amorphous InGaZnO₄ with 6.9 OH groups/nm², Cl atom (bonded to Al, and to Zn of the surface; accepting an H bond from O) of intact adsorbed AlMe2Cl, at a coverage of 0.86/nm²
functional: HSE06 ΔSCF on r²SCAN+rVV10 geometries
remark: not checked against measurements; one small patch, and a learned potential made the glass; the surface is metastable, as it has a lower form; a bond of the surface opens
core-level Cl 2p3/2 binding-energy shift (relative to Cl bonded to Al in gaseous AlMe2Cl): -1.21 eV

dried a-SiO₂ substrate with strained Si exposed at the surface and free OH at 1.4 groups/nm², reaction PH2(tBu) → PH2* + tBu* (opening one of the surface's Si-O bonds; PH2(tBu) = (tert-butyl)phosphine), slab cell with a surface area of 1.45 nm²
functional: ωB97M-V//r²SCAN+rVV10
remark: r2SCAN+rVV10 missed its lab check on barriers; one patch of a glass that a learned potential made; the slab has a lower form
activation barrier relative to the adsorbed state: 2.11 eV
transition-state energy referenced to the reactants at infinite separation: 0.91 eV

nickel monoaluminide (NiAl) (space group Pm-3m)
functional: r2SCAN meta-GGA
mean Bader charge on nickel: -1.94 e
mean Bader charge on aluminum: 1.94 e

otherwise H-covered Si(001)-2×1, band of the Si-H stretch of SiH2 bonded to C and Ge (2 modes per cell) at the reacting site after the step SiH3CH3(g) → SiH2CH3* + H* (at the two atoms of one dimer (bare Ge and bare Ge)), 2.4 nm² cell
functional: DFT (PBEsol)
remark: the product may have lower forms
intensity-weighted ⟨ν̃_harm⟩: 2122 cm-1

bare Ru(0001), reaction [C4H9S]* + RuCp2 → C5H5* + [C4H9S]Ru(C5H5) (RuCp2 = bis(cyclopentadienyl)ruthenium) at a full inhibitor layer of butanethiol (bound by BuSH → C4H9S* + ½ H2; 5.7 per nm²), less one molecule per cell,, 1.57 nm² cell, gas at 10 Pa
functional: transition-state theory on optB88-vdW//r²SCAN+rVV10
remark: not checked against measurements; from a constrained structure, not a true saddle; includes a rearrangement of the surface; the final products' energy is unknown; the top may be a constrained point on the way into the layer; with estimated vibrations
log10 of net reaction events per site per second at 150 °C, disregarding competing reactions: -23.3
log10 of net reaction events per site per second at 250 °C, disregarding competing reactions: -19.0
log10 of net reaction events per site per second at 350 °C, disregarding competing reactions: -15.9

dissociation of adsorbed SiBr₃I into SiBr₂I* and Br* on Si-terminated Mo₃Si(110)
functional: harmonic transition-state theory on r²SCAN+rVV10//rev-vdW-DF2
remark: the same calculation in rev-vdW-DF2 missed its lab check on barriers; DFT didn't follow the whole path
log10 of the rate constant of the forward reaction in s⁻¹ at 200 °C: 11.5
log10 of the rate constant of the forward reaction in s⁻¹ at 300 °C: 11.7
log10 of the rate constant of the forward reaction in s⁻¹ at 400 °C: 11.8
log₁₀(k_−1/s⁻¹), reverse step, per site with θ = 1 for each reacting adsorbate, T = 300 °C: -2.1
log10 of the probability of reaction per surface impingement from the gas at 300 °C: 0.0

zinc-blende aluminum arsenide (space group F-43m), O_As-Hᵢ, charge 0, Cs symmetry, local vibrational mode: the 7th highest of 10 found about its light atoms, in a phonon gap
functional: r2SCAN meta-GGA
remark: its lab check passed, but had no case like this; further local modes may be missing
harmonic wavenumber ν̃: 261 cm-1
harmonic wavenumber with deuterium substituted for the hydrogen atom of the defect: 258 cm-1
ω_harm (¹⁶O→¹⁸O at defect O): 256 cm-1

H-transfer step from adsorbed CH₃CH₂NHCH₃ to the Rh(111) surface, CH₃CH₂NHCH₃* → CH₃CHNHCH₃* + H*
functional: optB88-vdW//rev-vdW-DF2
remark: the same calculation in rev-vdW-DF2 missed its lab check
Ea from the adsorbed reactant: 0.74 eV
transition-state level on the energy profile, with the gas-phase reactant as zero: -0.75 eV

the reaction Ti(NH)F4* → Ti(NH)F3* + F* on N/Ti-terminated TiN(100)
functional: optB88-vdW//rev-vdW-DF2
remark: the same calculation in rev-vdW-DF2 missed its lab check
Ea from the adsorbed reactant: 1.20 eV

La in place of Hf paired with a vacancy of O at the head-to-tail 90° domain wall on (011) in polar orthorhombic (Pca21) HfO2, a twin that exchanges b and c, by the operation (a,c,b), charge +1, defect at (0.5, 0, 0.5) and (0.25, -0.25, 0.75) of the non-polar parent's cell, 3-fold O site, one defect per 74 Å² of wall, wall moving with oxygen staying in its cation tetrahedron
functional: r²SCAN on r²SCAN+rVV10 geometries
remark: not checked against measurements
DW migration barrier, defect-free, same wall area: 0.064 eV

2×1-reconstructed Si(001) with all other surface sites terminated by H, reaction SnH3* + H* → SnH2* + H2(g) (elimination from an adsorbed fragment; the group's H leaves with the other site's H) at the two atoms of one dimer (Ge-SnH3 and Ge-H), lateral cell size 2.36 nm²
functional: HSE06-D3(BJ)//r²SCAN+rVV10
remark: not checked against measurements
energy barrier: 1.70 eV

m-hafnium oxide, H_O center, O_3c site, charge state q = +1
functional: r2SCAN meta-GGA
minimum hydrogen–hafnium separation r_min: 2.09 Å
H–Hf stretching force constant for the nearest Hf atom: 1.5 eV/Å²
2nd shortest H-Hf interatomic distance around H: 2.16 Å
radial H–Hf force constant kr (2nd closest neighbouring Hf atom): 0.1 eV/Å²
interatomic distance r(H–Hf) to the 3rd closest Hf atom: 2.18 Å
k_stretch(H–Hf) for the 3rd nearest Hf: 0.1 eV/Å²